Calculated properties

## Li2SiB3 (space group R-3m)
r²SCAN results
enthalpy of formation: -0.22 eV atom⁻¹